First-principles data

| crystal | space group | system | method | result |
|---|---|---|---|---|
| Sr2PdAuAs2 | P-6m2 | - | r2SCAN meta-GGA | resistivity at 300 K 19.0 μΩ cm |
| CaGe2O5 | Pbam | - | r2SCAN meta-GGA | Frohlich binding (hole) 503 meV; Frohlich binding (electron) 106 meV |
| YAg$_{2}$ScO$_{4}$ | P-3m1 | 600 K | r2SCAN meta-GGA | lattice thermal conductivity within one 100 nm grain (a) 3.5 W/(m K); lattice thermal conductivity within one 100 nm grain (b) 3.5 W/(m K); lattice thermal conductivity within one 100 nm grain (c) 4.3 W/(m K) |
| TlBaAsS4 | P21/m | at 300 K | r²SCAN+rVV10 | lattice thermal conductivity (a) 0.41 W/(m K); lattice thermal conductivity (b) 0.60 W/(m K); lattice thermal conductivity (c) 0.44 W/(m K) |
| Ca$_{8}$N$_{4}$Se | F-43m | - | r2SCAN meta-GGA | rms displacement along one axis at 0 K (Ca) 0.052 Å; rms displacement along one axis at 0 K (N) 0.064 Å; rms displacement along one axis at 0 K (Se) 0.050 Å |
| PbFCl-type lanthanum fluorosulfide | - | 300 K | r2SCAN meta-GGA | lattice thermal conductivity 4.7 W/(m K); isotopically pure lattice thermal conductivity 4.7 W/(m K); lattice thermal conductivity in 100 nm grains 3.5 W/(m K); lattice thermal diffusivity 2.4 mm²/s; isochoric heat capacity 2.00 MJ/(m³ K); heat capacity weighted anharmonic linewidth percent of frequency 2.1 |
| SrAgSeF | P4/nmm | at 300 K | r2SCAN meta-GGA | frequency below which heat is carried (50%) 77 cm-1; frequency below which heat is carried (90%) 262 cm-1 |
| BaMn$_{2}$(PO$_{4}$)$_{2}$ | R-3 | 600 K | r²SCAN+U | frequency below which heat is carried (50%) 70 cm-1; frequency below which heat is carried (90%) 953 cm-1 |
| MgCd2ZnTe4 | I-4 | - | r²SCAN and r²SCAN+rVV10 | electronic permittivity 6.81; ionic permittivity 2.74; refractive index 2.61; birefringence 0.016; reflectance below the gap 0.199; electronic polarisability 41.0 Å³ per formula unit |
| ScAu2 | I4/mmm | - | PBEsol with spin–orbit coupling | highest phonon energy 33 meV |
| vanadium monosulfide | Cmcm | V 2p3/2 core electrons | HSE06 hybrid DFT | binding energy from the valence band top 510.64 eV |
| rubidium hexachlorostannate | Fm-3m | free carriers (electrons) | HSE06 with spin–orbit coupling | Seebeck coefficient at 600 K (doping 1e+18 per cm³) -487 μV/K; Seebeck coefficient at 600 K (doping 1e+19 per cm³) -292 μV/K; Seebeck coefficient at 600 K (doping 1e+20 per cm³) -120 μV/K |